the reaction CH2NH2* → CH2NH* + H* on Mo(110) was studied in rev-vdW-DF2, where its r(N···H) of the scissile bond in the transition structure equals 1.33 angstrom, its imaginary frequency of the transition state (magnitude, rigid slab) equals 1290 1/cm, its net atomic Bader charges summed over the adsorbate in the transition state equals -0.63 e and its ZPE correction to Ea,fwd equals -0.17 eV.
Within r2SCAN+rVV10, H adsorbed on clean Cu(110), coverage 22.3 nm⁻² (periodic surface cell, 0.72 nm² in area) is found to have an initial-state mean Bader charge of the surface copper atoms that go on to bond 2 added H of -0.01 e, an average Bader charge on surface Cu atoms with 2 added H, after surface modification of 0.17 e, an initial mean bond distance to back-bonded Cu neighbours, intact bonds, for surface Cu that takes up 2 added H of 2.509 angstrom and a mean d(Cu–Cu) of intact back bonds, post-modification, surface Cu with 2 added H of 2.544 angstrom.